Calculated properties

Q: What does r2SCAN meta-GGA give for CaFe2Ge2 in I4/mmm?
A: The ρ_calc is 5.79 g/cc, the decomposition energy ΔEd (compound minus competing phases) is 64 meV atom⁻¹, the cohesive energy per atom is 4.12 eV atom⁻¹ and the DOS(EF) is 0.65 per eV per atom.